Computed values

With r2SCAN+U, we obtain for CrSbO4 (P21/c) a sizes of spin moments (with spin-orbit coupling, Cr) of 2.43 μB. Calculations on Co2 Fe1 Ga2 Ir2 Mn1 (P-4m2, #115) with r2SCAN yield a sizes of spin moments (with spin-orbit coupling, Mn) of 3.40 μB, a sizes of spin moments (with spin-orbit coupling, Fe) of 3.11 μB, a sizes of spin moments (with spin-orbit coupling, Co) of 1.50 μB, a sizes of spin moments (with spin-orbit coupling, Ir) of 0.22 μB and a net spin moment (with spin-orbit coupling) of 9.39 μB per formula unit. With r2SCAN+U, we obtain for Ti2TaO6 (C2/m) a sizes of spin moments (with spin-orbit coupling, Ti) of 0.34 μB. Calculations on Al2 Co1 Ir2 Mn1 V2 (P-4m2, #115) with r2SCAN yield a sizes of spin moments (with spin-orbit coupling, V) of 0.94 μB, a sizes of spin moments (with spin-orbit coupling, Mn) of 2.96 μB, a sizes of spin moments (with spin-orbit coupling, Co) of 1.58 μB and a net spin moment (with spin-orbit coupling) of 0.40 μB per formula unit. Calculations on Cl9 Cu2 Hg1 K3 (C2/m, #12) with r2SCAN+rVV10 yield a sizes of spin moments (with spin-orbit coupling, Cu) of 0.39 μB. Calculations on RbGdTe2 (R-3m) with r2SCAN+rVV10 yield a sizes of spin moments (with spin-orbit coupling, Gd) of 7.00 μB. Calculations on In1 Ta2 Ti4 (C2/m, #12) with r2SCAN yield a sizes of spin moments (with spin-orbit coupling, Ti) of 0.98 μB and a net spin moment (with spin-orbit coupling) of 4.89 μB per formula unit. Calculations on Fe1 O4 Sn1 Zn1 (P4122, #91) with r2SCAN+U yield a sizes of spin moments (with spin-orbit coupling, Fe) of 3.46 μB. Calculations on Ag1 Gd1 Sn1 (P63mc, #186) with r2SCAN yield a sizes of spin moments (with spin-orbit coupling, Gd) of 7.12 μB. With r2SCAN, we obtain for Au2 Mg1 Mn1 (P4/mmm, #123) a sizes of spin moments (with spin-orbit coupling, Mn) of 4.20 μB. Calculations on Cl6 In1 Tl2 V1 (P-1, #2) with r2SCAN+U+rVV10 yield a sizes of spin moments (with spin-orbit coupling, V) of 1.76 μB. With r2SCAN+rVV10, we obtain for Cs2LiCmAt6 (Fm-3m, #225) a sizes of spin moments (with spin-orbit coupling, Cm) of 6.67 μB.